Calculated properties

Task: estimate the revPBE result for orthorhombic PbZrO3 in Pnma (remark: doubtful: it includes the strain energy of another functional's geometry).
Answer: relative energy E_rel (reference: Amm2 structure) 10.25 meV atom⁻¹

Q: What does DFT-PBE give for BaSrZr2O6 in Cmmm?
A: The relative energy E_rel (reference: Amm2 structure) is 0.06 meV atom⁻¹.

Task: estimate the PBE+SOC result for tetragonal BaTiO3 in P4mm.
Answer: relative energy E_rel (reference: Amm2 structure) 2.47 meV atom⁻¹

Q: What does MACE-MPA-0 (machine-learned potential) give for orthorhombic ordered SrZr0.5Hf0.5O3 in Amm2 (initial space group Cm)?
A: The relative energy E_rel (reference: Amm2 structure) is 0.00 meV atom⁻¹.

Q: What does DFT-PBE give for NaLaHf2O6 in Fm-3m?
A: The relative energy E_rel (reference: Amm2 structure) is 81.90 meV atom⁻¹.

Task: estimate the DFT-PBEsol result for Sr2ZrTiO6 in Amm2 (started as Cm).
Answer: relative energy E_rel (reference: Amm2 structure) 0.00 meV atom⁻¹

Q: What does rev-vdW-DF2 give for tetragonal ordered PbS0.5Se0.5 in P4/mmm?
A: The relative energy E_rel (reference: Amm2 structure) is -38.33 meV atom⁻¹.

Task: estimate the DFT-PBEsol result for cubic ordered SrHf0.5Ti0.5O3 in Fm-3m.
Answer: relative energy E_rel (reference: Amm2 structure) -9.60 meV atom⁻¹

Q: What does SevenNet-0 (machine-learned potential) give for tetragonal Sr2ZrPbO6 in I4/m?
A: The relative energy E_rel (reference: Amm2 structure) is -50.22 meV atom⁻¹.

Q: What does SCAN give for tetragonal ordered PbHf0.5Ti0.5O3 in P4mm (remark: doubtful: it includes the strain energy of another functional's geometry)?
A: The relative energy E_rel (reference: Amm2 structure) is -8.49 meV atom⁻¹.

Task: estimate the MEAM (force field) result for L11 PtCu in R-3m.
Answer: relative energy E_rel (reference: Amm2 structure) -222.4 meV atom⁻¹